DFT results

Task: estimate the HISS result for the (100) Pd3Se surface (Cmcm, #63) (3.8 Å thin film).
Answer: computed band gap 0.00 eV

Task: estimate the DFT (LDA) result for the (110) ZnBr2 surface (I-42d, #122) (8.2 Å thin film).
Answer: computed band gap 3.02 eV

Q: What does DFT (LDA) give for Sn2GeC (C2/m, #12)?
A: The computed band gap is 0.00 eV.

Q: What does DFT (PBEsol) give for the (100) surface of CaPtGeSi2 (I4mm) (12.8 Å film)?
A: The computed band gap is 0.00 eV.